* SiO2 film on the Si(111) substrate, O atom (bonded to 2 Si at 1.62 to 1.64 Å with an angle of 153°; 1.9 Å from the defect's centre; 1.0 Å into the amorphous SiO2 from the interface) at a Si vacancy (charge -1; spin moment 1 μB; 0.9 Å into the Si from the interface) in a stack: PBEsol ΔSCF on HSE06 geometries (remark: atoms' shifts narrowly missed their lab check; one small model of the interface; the carrier is trapped on other atoms nearby) initial-state contribution to the O 1s core-level shift relative to the mean line position inside defect-free amorphous SiO2 -0.19 eV, ΔBE(O 1s), final-state component, w.r.t. avg. BE inside defect-free a-SiO2 -0.98 eV